We ran rev-vdW-DF2 on a neutral vacancy on the tin sublattice in mercury tin selenide (HgSnSe) [Cmme] (24-atom cell) and found that its mean outward shift of the defect site's first shell of neighbours is -0.028 Å and its largest shift of a host atom is 0.211 Å.

When a neutral vacancy on the selenium sublattice (next to 1 In and 3 Ti) in copper titanium indium selenide (CuTi4InSe8) [I-4m2] (28-atom cell) is calculated with DFT (r2SCAN), the mean outward shift of the defect site's first shell of neighbours is -0.072 Å and the largest shift of a host atom is 0.841 Å.

When a neutral arsenic-on-selenium antisite in Sc2AsSe [P4/mmm] (32-atom cell) is calculated with DFT (r2SCAN), the mean outward shift of the defect site's first shell of neighbours is -0.055 Å and the largest shift of a host atom is 0.060 Å.

We ran DFT (r2SCAN) on a neutral vacancy on the zinc sublattice (6-fold site) in magnesium zinc tin oxide (MgZn3Sn2O8) [C2/m] (28-atom cell) and found that its mean outward shift of the defect site's first shell of neighbours is 0.142 Å and its largest shift of a host atom is 0.182 Å.

When a neutral vacancy on the potassium sublattice (18-fold site) in potassium copper arsenide (K3Cu3As2) [R-3m] (32-atom cell) is calculated with DFT (r2SCAN), the mean outward shift of the defect site's first shell of neighbours is 0.008 Å and the largest shift of a host atom is 0.229 Å.

When a neutral vacancy on the zinc sublattice (site 1 of 3) in barium silver zinc germanide (Ba2AgZn4Ge3) [P-4m2] (40-atom cell) is calculated with DFT (r2SCAN), the mean outward shift of the defect site's first shell of neighbours is 0.022 Å and the largest shift of a host atom is 0.092 Å.

We ran DFT (r2SCAN) on a neutral vacancy on the potassium sublattice (site 2 of 3) in intermetallic K3NaZn2Sn2 [Pm] (32-atom cell) and found that its mean outward shift of the defect site's first shell of neighbours is -0.083 Å and its largest shift of a host atom is 0.732 Å.

When a neutral platinum-on-hafnium antisite in intermetallic Hf2V3Pt [R-3m] (24-atom cell) is calculated with DFT (r2SCAN), the mean outward shift of the defect site's first shell of neighbours is -0.012 Å and the largest shift of a host atom is 0.074 Å.

We ran DFT (r2SCAN) on a neutral vacancy on the titanium sublattice (site 3 of 4) in intermetallic Ti6RuCu5 [Cm] (36-atom cell) and found that its mean outward shift of the defect site's first shell of neighbours is -0.029 Å and its largest shift of a host atom is 0.322 Å.

We ran DFT (r2SCAN) on a neutral iron-on-gallium antisite in intermetallic FeCo5Ga2 [I4/mmm] (32-atom cell) and found that its mean outward shift of the defect site's first shell of neighbours is -0.027 Å and its largest shift of a host atom is 0.030 Å.

We ran DFT (r2SCAN) on a neutral vacancy on the platinum sublattice (next to 10 Fe and 2 Ni) in intermetallic Fe8Pt3Ni [Pmmm] (48-atom cell) and found that its mean outward shift of the defect site's first shell of neighbours is -0.056 Å and its largest shift of a host atom is 0.126 Å.

We ran DFT (r2SCAN) on a neutral Ge vacancy (site 3 of 3) in SrNiGe2 [P2/m] (32-atom cell) and found that its mean outward shift of the defect site's first shell of neighbours is 0.107 Å and its largest shift of a host atom is 0.212 Å.

When a neutral aluminum-on-arsenic antisite in Al3GaSb3As [R3m] (32-atom cell) is calculated with DFT (r2SCAN), the mean outward shift of the defect site's first shell of neighbours is 0.062 Å and the largest shift of a host atom is 0.092 Å.

When a neutral Cd-on-Te antisite (next to 2 Cd and 2 Zn) in Cd4ZnSeTe4 [I-4m2] (30-atom cell) is calculated with hybrid DFT (HSE06), the mean outward shift of the defect site's first shell of neighbours is -0.002 Å and the largest shift of a host atom is 0.906 Å.

We ran DFT (r2SCAN) on a neutral vacancy on the scandium sublattice in intermetallic Sc2HfPt9 [P4/mmm] (24-atom cell) and found that its mean outward shift of the defect site's first shell of neighbours is -0.041 Å and its largest shift of a host atom is 0.112 Å.

We ran DFT (r2SCAN) on a neutral Ca vacancy in Ca4RhPd3 [P4/mmm] (32-atom cell) and found that its mean outward shift of the defect site's first shell of neighbours is 0.046 Å and its largest shift of a host atom is 0.311 Å.